one-shot HSE06 on r2SCAN+rVV10 orbitals and geometries run on a free-standing (001) film of 2 cation layers cut from α-PbO2-type (Pbcn) TiO2, indexed on a 4.5 × 5.5 × 4.9 Å cell, bare (remark: not checked against measurements; these methods wrongly put other TiO2 phases below rutile) finished: relative energy of the corresponding bulk phase (bulk rutile, P42/mnm, taken as zero) = -8.7 meV per cation